r2SCAN run on Sr15Ca4Mg in P4/mmm, #123 finished: volume = 51.7 Å³ per atom
r2SCAN+U run on AgNiO(AsO4) in P-1 finished: formation energy per atom = -0.92 eV per atom